Simulation summary

r2SCAN run on underdense amorphous InGaZnO₄ of density 5.53 g/cm³, Zn atom (bonded to 4 O; to 5 O without the defect; 3.37 Å from the defect) at an O vacancy holding two H (charge 0; as two H on metals; the missing O was bonded to 1 Ga and 2 Zn; nearest metals Zn at 1.7 Å, Ga at 2.2 Å, Zn at 2.6 Å, Zn at 3.3 Å and Ga at 3.7 Å) (remark: such values missed their lab check; a learned potential made the glass; includes a lasting rearrangement of the glass) finished: ⁶⁷Zn quadrupolar coupling constant C_Q = -22.4 MHz, asymmetry parameter η of the electric field gradient tensor = 0.67
HSE06 on r2SCAN geometries run on amorphous indium-zinc oxide (1:3 In:Zn), Zn atom (bonded to 4 O; 3.23 Å from the defect) at interstitial H (charge -1; as H on metal; nearest metals Zn at 1.7 Å, Zn at 1.7 Å, Zn at 2.6 Å, In at 3.0 Å and Zn at 3.1 Å) (remark: such values missed their lab check; a learned potential made the glass; usually not the lowest form at this charge; includes a lasting rearrangement of the glass) finished: ⁶⁷Zn quadrupolar coupling constant C_Q = 21.4 MHz
LAK on r2SCAN geometries run on In-Ga-Zn oxide (amorphous, 1:1:4 metal atomic ratio), Zn atom (bonded to 3 O; to 4 O without the defect; 1.73 Å from the defect) at an O vacancy (charge 0; the missing O was bonded to 1 Ga and 2 Zn; nearest metals Ga at 1.5 Å, Zn at 1.7 Å, Zn at 1.7 Å, Zn at 3.4 Å and Zn at 3.4 Å) (remark: such values missed their lab check; a learned potential made the glass) finished: ⁶⁷Zn quadrupolar coupling constant C_Q = 14.4 MHz
LAK on r2SCAN geometries run on amorphous gallium-zinc oxide (1:5 Ga:Zn), Zn atom (bonded to 4 O at 1.91 to 2.06 Å) (the higher in coupling of 2 such), defect-free, melt-quenched sample 2 (remark: such values missed their lab check; a learned potential made the glass) finished: ⁶⁷Zn quadrupolar coupling constant C_Q = 23.9 MHz